Calculated properties

## Fe13Ir3 (space group Pm-3m)
r2SCAN results
G-modulus: 89 GPa
tensile modulus: 233 GPa